DFT results

According to DFT (r2SCAN), NiAgIn (Cmcm) has a reflectance dip wavelength of 580 nm and a reflectance at the dip minimum of 47 %.